Calculations on an O atom (bonded to 1 H at 1.00 Å, 1 C at 1.52 Å and 1 Si at 1.84 Å; bonded to the added H; 1.1 Å into the amorphous SiO2 from the interface) at interstitial H (charge +1; 1.3 Å into the amorphous SiO2 from the interface) in a stack of SiO2 on 4H-SiC(1-100) with HSE06 (remark: one small model of the interface) yield a ground-state intrinsic atomic orbital charge q_IAO of O of -0.51 e.

Calculations on an O atom (bonded to 1 Si at 1.66 Å and 2 Al at 1.79 to 1.93 Å; 3.3 Å from the defect's centre; 0.2 Å into the amorphous Al2O3 from the interface) at an O vacancy with added 2 H (charge 0; 0.8 Å into the amorphous Al2O3 from the interface) in a stack of amorphous Al2O3/amorphous SiO2 heterostructure with HSE06 (remark: one small model of the interface) yield a ground-state intrinsic atomic orbital charge q_IAO of O of -0.90 e.

With HSE06, we obtain for an O atom (bonded to 2 Si at 1.61 to 1.63 Å with an angle of 140°; 1.6 Å from the defect's centre; 2.9 Å into the amorphous SiO2 from the interface) at a Si dangling bond (backed by three O) (charge 0; spin moment 1 μB; 3.3 Å into the amorphous SiO2 from the interface) in a stack of SiO2 on (001) silicon under 1.5% in-plane biaxial compression (remark: one small model of the interface) a ground-state intrinsic atomic orbital charge q_IAO of O of -0.91 e.

With HSE06, we obtain for an O atom (bonded to 1 H at 0.97 Å, 1 Ga at 1.98 Å, 1 Zn at 2.22 Å and 1 In at 2.24 Å; bonded to the added H; 3.1 Å into the amorphous InGaZnO4 from the interface) at Mg on Ga's site with added H (charge 0; 3.3 Å into the amorphous InGaZnO4 from the interface) in a stack of model 2 of an amorphous SiO2 film on amorphous InGaZnO4 (remark: one small model of the interface) a ground-state intrinsic atomic orbital charge q_IAO of O of -0.80 e.

Calculations on an O atom (bonded to 3 Al at 1.75 to 1.94 Å; 3.4 Å from the defect's centre; 5.0 Å into the amorphous Al2O3 from the interface at the C face (000-1) of 4H-SiC) at an O vacancy (charge 0; 5.3 Å into the amorphous Al2O3 from the interface at the C face (000-1) of 4H-SiC) in a stack of Al2O3 on 4H-SiC(0001) with HSE06 (remark: one small model of the interface) yield a ground-state intrinsic atomic orbital charge q_IAO of O of -0.90 e.

With HSE06, we obtain for an O atom (bonded to 1 Si at 1.59 Å and 1 Hf at 2.01 Å with an angle of 160°; 0.1 Å into the amorphous HfO2 from the SiO2/HfO2 interface nearest the channel's lower face) in a stack of HfO2/SiO2 on strained Si0.5Ge0.5(001) lattice-matched in plane to Si (remark: one small model of the interface; the alloy is an ordered stand-in) a ground-state intrinsic atomic orbital charge q_IAO of O of -0.87 e.

Calculations on an O atom (bonded to 2 Al at 1.82 to 1.88 Å and 1 Ge at 1.86 Å; 2.0 Å from the defect's centre; 1.7 Å into the amorphous Al2O3 from the interface) at a Ge dangling bond (backed by three Ge) with added F (charge 0; 0.1 Å into the amorphous Al2O3 from the interface) in a stack of Al2O3 film on the Ge(001) substrate with HSE06 (remark: one small model of the interface; includes a wider rearrangement of the stack) yield a ground-state intrinsic atomic orbital charge q_IAO of O of -0.81 e.

With HSE06, we obtain for an O atom (bonded to 3 Al at 1.78 to 1.83 Å; 4.1 Å from the defect's centre; 2.2 Å into the amorphous Al2O3 from the interface) at Sn on Ga's site with added H (charge 0; 1.1 Å into the amorphous InGa3Zn2O8 from the interface) in a stack of amorphous Al2O3/amorphous InGa3Zn2O8 heterostructure (remark: one small model of the interface) a ground-state intrinsic atomic orbital charge q_IAO of O of -0.89 e.

With HSE06, we obtain for an O atom (bonded to 4 Hf at 2.11 to 2.83 Å; 4.6 Å from the defect's centre; 5.9 Å into the amorphous HfO2 from the interface) at an O vacancy (charge +2; 5.1 Å into the amorphous HfO2 from the interface) in a stack of amorphous HfO2/amorphous Al2O3 heterostructure (remark: one small model of the interface; includes a wider rearrangement of the stack) a ground-state intrinsic atomic orbital charge q_IAO of O of -0.81 e.

Calculations on an O atom (bonded to 3 Zr at 2.04 to 2.23 Å; 2.0 Å from the defect's centre; 1.0 Å into the amorphous ZrO2 from the interface) at an O vacancy (charge +2; 1.8 Å into the amorphous ZrO2 from the interface) in a stack of amorphous ZrO2 on amorphous Al2O3 with HSE06 (remark: one small model of the interface; includes a wider rearrangement of the stack) yield a ground-state intrinsic atomic orbital charge q_IAO of O of -0.80 e.

With HSE06, we obtain for an O atom (bonded to 1 S at 1.64 Å and 2 Hf at 2.10 to 2.29 Å; bonded to the added S; 1.7 Å into the amorphous HfO2 from the interface) at an O vacancy with added S (charge +2; 2.6 Å into the amorphous HfO2 from the interface) in a stack of amorphous HfO2/amorphous In2O3 heterostructure (remark: one small model of the interface; includes a wider rearrangement of the stack) a ground-state intrinsic atomic orbital charge q_IAO of O of -0.71 e.

Calculations on an O atom (bonded to 2 Si at 1.62 to 1.64 Å with an angle of 127°; 2.3 Å from the defect's centre; 2.3 Å into the amorphous SiO2 from the interface) at an O vacancy (charge 0; 0.6 Å into the amorphous SiO2 from the interface) in a stack of SiO2/strained-Si0.75Ge0.25(110) (in-plane lattice constant of Si) with HSE06 (remark: one small model of the interface) yield a ground-state intrinsic atomic orbital charge q_IAO of O of -0.90 e.

With HSE06 on HSE06+D3(BJ) geometries, we obtain for an O atom (bonded to 4 Hf at 2.06 to 2.44 Å; 4.2 Å from the defect's centre; 4.0 Å into the amorphous HfO2 from the other interface) at an O vacancy (charge +2; 6.1 Å into the amorphous HfO2 from the interface) in a stack of amorphous HfO2/monolayer MoS2 stack (remark: one small model of the interface; includes a wider rearrangement of the stack) a ground-state intrinsic atomic orbital charge q_IAO of O of -0.75 e.

With HSE06, we obtain for an O atom (bonded to 3 Al at 1.80 to 1.88 Å; 2.7 Å from the defect's centre; 1.4 Å into the amorphous Al2O3 from the interface) at an O vacancy with added 2 F (charge 0; 0.9 Å into the amorphous Al2O3 from the interface) in a stack of a-Al2O3 on (-201)-oriented β-Ga2O3 (remark: one small model of the interface; the glass has partly ordered) a ground-state intrinsic atomic orbital charge q_IAO of O of -0.90 e.

Calculations on an O atom (bonded to 2 Si at 1.61 to 1.62 Å with an angle of 132°; 2.2 Å from the defect's centre; 5.7 Å into the amorphous SiO2 from the other interface) at an O vacancy (charge 0; 5.8 Å into the amorphous SiO2 from the interface) in a stack of o-Hf0.5Zr0.5O2(100)/a-SiO2 heterostructure with HSE06 (remark: one small model of the interface; the alloy is an ordered stand-in) yield a ground-state intrinsic atomic orbital charge q_IAO of O of -0.92 e.

With HSE06, we obtain for an O atom (bonded to 3 Hf at 2.02 to 2.38 Å and 1 Zn at 2.04 Å; 1.4 Å from the defect's centre; 3.5 Å into the amorphous HfO2 from the interface) at an O vacancy (charge +2; 3.1 Å into the amorphous HfO2 from the interface) in a stack of amorphous HfO2 on amorphous InGaZn4O7 (remark: one small model of the interface; includes a wider rearrangement of the stack) a ground-state intrinsic atomic orbital charge q_IAO of O of -0.91 e.

With HSE06, we obtain for an O atom (bonded to 1 Si at 1.63 Å and 2 Ga at 1.93 to 2.06 Å; 1.8 Å from the defect's centre; 0.6 Å into the amorphous SiO2 from the interface at the metal face (0001) of Al0.25Ga0.75N) at a Ga dangling bond (backed by three N) with added F (charge 0; at the interface at the metal face (0001) of Al0.25Ga0.75N) in a stack of SiO2 on polar Al0.25Ga0.75N surfaces (remark: one small model of the interface; the passivant doesn't stay bonded at the defect; the defect has rebonded away from its first site) a ground-state intrinsic atomic orbital charge q_IAO of O of -0.80 e.

With HSE06, we obtain for an O atom (bonded to 1 H at 0.96 Å, 1 Ga at 1.86 Å and 1 Zn at 2.02 Å; bonded to the added H; 0.4 Å into the amorphous InGa3Zn2O8 from the interface) at Si on Ga's site with added H (charge +2; 1.8 Å into the amorphous InGa3Zn2O8 from the interface) in a stack of amorphous HfO2/amorphous InGa3Zn2O8 heterostructure (remark: one small model of the interface; includes a wider rearrangement of the stack) a ground-state intrinsic atomic orbital charge q_IAO of O of -0.85 e.

With HSE06, we obtain for an O atom (bonded to 2 Ge at 1.73 to 1.79 Å with an angle of 136°; 3.6 Å from the defect's centre; 0.5 Å into the amorphous GeO2 from the interface) at a Ge dangling bond (backed by three Ge) (charge 0; spin moment 1 μB; 1.0 Å into the Ge from the interface) in a stack of GeO2 on Ge(111) (remark: one small model of the interface) a ground-state intrinsic atomic orbital charge q_IAO of O of -0.83 e.

With HSE06, we obtain for an O atom (bonded to 2 Si at 1.63 to 1.64 Å with an angle of 142°; 3.8 Å from the defect's centre; 2.0 Å into the amorphous SiO2 from the SiO2/HfO2 interface nearest the channel's lower face) at a Si dangling bond (backed by two Si and one O) with added OH (charge 0; 0.7 Å into the amorphous SiO2 from the Si/SiO2 interface at the channel's lower face) in a stack of La-doped HfO2/SiO2 on Si(001) (remark: one small model of the interface) a ground-state intrinsic atomic orbital charge q_IAO of O of -0.92 e.

Calculations on an O atom (bonded to 3 Al at 1.82 to 2.11 Å; 4.7 Å from the defect's centre; 6.7 Å into the amorphous Al2O3 from the interface) at an O vacancy (charge +2; 3.8 Å into the amorphous Al2O3 from the interface) in a stack of Al2O3 film on the Si(001) substrate with HSE06 (remark: one small model of the interface; includes a wider rearrangement of the stack; an unsure alignment) yield a ground-state intrinsic atomic orbital charge q_IAO of O of -0.86 e.

With HSE06, we obtain for an O atom (bonded to 1 Si at 1.62 Å and 1 Hf at 1.98 Å with an angle of 130°; 2.4 Å from the defect's centre; 1.5 Å into the amorphous SiO2 from the interface) at interstitial H (charge -1; 1.5 Å into the amorphous SiO2 from the interface) in a stack of amorphous HfO2/amorphous SiO2 heterostructure (remark: one small model of the interface) a ground-state intrinsic atomic orbital charge q_IAO of O of -0.86 e.

With HSE06, we obtain for an added O atom (bonded to 1 H at 0.97 Å and 2 Ga at 1.99 to 2.01 Å; 0.6 Å into the amorphous SiO2 from the interface at the Ga face (0001) of GaN) at a Ga dangling bond (backed by three N) with added OH (charge 0; 0.4 Å into the amorphous SiO2 from the interface at the Ga face (0001) of GaN) in a stack of SiO2 on polar GaN surfaces (remark: one small model of the interface) a ground-state intrinsic atomic orbital charge q_IAO of O of -0.70 e.

Calculations on an O atom (bonded to 1 P at 1.69 Å, 1 Ge at 1.93 Å and 1 Hf at 2.30 Å; bonded to the added P; 0.1 Å into the amorphous HfO2 from the interface) at a Ge dangling bond (backed by two Ge and one O) with P in place of the Ge (charge 0; 0.3 Å into the Ge from the interface) in a stack of HfO2 film on the Ge(001) substrate with HSE06 (remark: one small model of the interface; includes a wider rearrangement of the stack) yield a ground-state intrinsic atomic orbital charge q_IAO of O of -0.77 e.

With HSE06, we obtain for an O atom (bonded to 1 Al at 1.76 Å and 2 In at 2.00 to 2.15 Å; 4.5 Å from the defect's centre; 2.0 Å into the amorphous InGaZnO4 from the interface) at an O vacancy with added 2 Cl (charge +2; 1.2 Å into the amorphous InGaZnO4 from the interface) in a stack of amorphous Al2O3/amorphous InGaZnO4 heterostructure (remark: one small model of the interface; includes a wider rearrangement of the stack) a ground-state intrinsic atomic orbital charge q_IAO of O of -0.86 e.

Calculations on an O atom (bonded to 4 Hf at 2.11 to 2.34 Å; 2.4 Å from the defect's centre; 4.7 Å into the amorphous HfO2 from the interface) at an O vacancy (charge +2; 5.2 Å into the amorphous HfO2 from the interface) in a stack of amorphous HfO2/monolayer WS2 stack with HSE06 on HSE06+D3(BJ) geometries (remark: one small model of the interface; includes a wider rearrangement of the stack) yield a ground-state intrinsic atomic orbital charge q_IAO of O of -0.80 e.